PBEsol run on CoRuNi2Cu8 (#139) finished: C13 = 166.1 GPa, C33 = 244.0 GPa, C44 = 111.0 GPa, largest atomic spin magnetic moment = 1.651 Bohr magnetons, VRH Poisson's ratio = 0.340
PBEsol run on MgMnSi (#129) finished: C13 = 58.28 GPa, C33 = 180.2 GPa, C44 = 51.22 GPa, largest atomic spin magnetic moment = 1.808 Bohr magnetons, E_MCA (positive: easy axis, negative: easy plane) = 0.078 meV per atom, magnetocrystalline anisotropy constant K (K > 0 for an easy axis) = 0.830 MJ/m³
PBEsol run on Zn3FeS4 (#121) finished: C13 = 66.22 GPa, C33 = 101.6 GPa, C44 = 44.02 GPa, largest atomic spin magnetic moment = 3.152 Bohr magnetons, VRH Poisson's ratio = 0.326, longitudinal sound velocity v_l (polycrystalline) = 5.366 km/s
WC run on Sr4CaS5 (I4/mmm) finished: C13 = 18.98 GPa, C33 = 131.4 GPa, C44 = 26.83 GPa, VRH Poisson's ratio = 0.236, longitudinal sound velocity v_l (polycrystalline) = 5.452 km/s, S-wave velocity of the polycrystalline material = 3.206 km/s
PBEsol run on Co2Pt2Ni3 (#166) finished: C13 = 137.3 GPa, C33 = 414.4 GPa, C44 = 95.02 GPa, largest atomic spin magnetic moment = 1.814 Bohr magnetons, VRH Poisson's ratio = 0.295, longitudinal sound velocity v_l (polycrystalline) = 5.438 km/s
PBEsol run on Rb2SrF2I2 (#139) finished: C13 = 3.56 GPa, C33 = 26.78 GPa, C44 = 6.08 GPa, VRH Poisson's ratio = 0.244, longitudinal sound velocity v_l (polycrystalline) = 2.874 km/s, S-wave velocity of the polycrystalline material = 1.673 km/s
PBEsol run on ordered Cs0.5Rb1.5S (#115) finished: C13 = 10.51 GPa, C33 = 30.22 GPa, C44 = 5.84 GPa, VRH Poisson's ratio = 0.314, longitudinal sound velocity v_l (polycrystalline) = 2.891 km/s, S-wave velocity of the polycrystalline material = 1.506 km/s
r2SCAN run on ZnSc2O (#166) finished: C13 = 70.62 GPa, C33 = 179.8 GPa, C44 = 81.27 GPa, VRH Poisson's ratio = 0.240, longitudinal sound velocity v_l (polycrystalline) = 6.567 km/s, S-wave velocity of the polycrystalline material = 3.841 km/s
r2SCAN run on CV2 (#164) finished: C13 = 107.8 GPa, C33 = 484.4 GPa, C44 = 75.54 GPa, VRH Poisson's ratio = 0.289, longitudinal sound velocity v_l (polycrystalline) = 8.194 km/s, S-wave velocity of the polycrystalline material = 4.461 km/s
r²SCAN+rVV10 run on ordered CaCd0.5Zn0.5OS (#156) finished: C13 = 53.77 GPa, C33 = 115.3 GPa, C44 = 32.70 GPa, VRH Poisson's ratio = 0.308, longitudinal sound velocity v_l (polycrystalline) = 5.525 km/s, S-wave velocity of the polycrystalline material = 2.911 km/s
PBEsol run on LuZnPO (#166) finished: C13 = 61.36 GPa, C33 = 204.4 GPa, C44 = 58.58 GPa, VRH Poisson's ratio = 0.269, longitudinal sound velocity v_l (polycrystalline) = 5.056 km/s, S-wave velocity of the polycrystalline material = 2.843 km/s
PBEsol run on Y2MgAl (#123) finished: C13 = 46.49 GPa, C33 = 70.22 GPa, C44 = 59.03 GPa, VRH Poisson's ratio = 0.252, longitudinal sound velocity v_l (polycrystalline) = 5.042 km/s, S-wave velocity of the polycrystalline material = 2.902 km/s
PBEsol run on uranium(VI) oxide (UO3) (#191) finished: C13 = 38.16 GPa, C33 = 562.0 GPa, C44 = 34.50 GPa, median optical excitation energy = 3.146 eV, VRH Poisson's ratio = 0.415
PBEsol run on MnPd5Si (P4/mmm) finished: C13 = 143.2 GPa, C33 = 258.0 GPa, C44 = 77.01 GPa, largest atomic spin magnetic moment = 3.776 Bohr magnetons, E_MCA (positive: easy axis, negative: easy plane) = -0.038 meV per atom, magnetocrystalline anisotropy constant K (K > 0 for an easy axis) = -0.414 MJ/m³
rVV10 run on HfNi2Zn (#123) finished: C13 = 112.1 GPa, C33 = 210.6 GPa, C44 = 50.26 GPa, VRH Poisson's ratio = 0.342, longitudinal sound velocity v_l (polycrystalline) = 4.440 km/s, S-wave velocity of the polycrystalline material = 2.176 km/s
r2SCAN run on Mn2Al2Si (#164) finished: C13 = 40.78 GPa, C33 = 250.7 GPa, C44 = 80.61 GPa, largest atomic spin magnetic moment = 2.540 Bohr magnetons, VRH Poisson's ratio = 0.282, longitudinal sound velocity v_l (polycrystalline) = 6.669 km/s